With r2SCAN meta-GGA, we obtain for cubic AlAuPdMn in F-43m, cubic a N_3d(EF) of Mn in states/(eV·Mn atom) of 0.35, a N_4d(EF) of Pd in states/(eV·Pd atom) of 0.22, a N_5d(EF) of Au in states/(eV·Au atom) of 0.091 and a N_3p(EF) of Al in states/(eV·Al atom) of 0.41.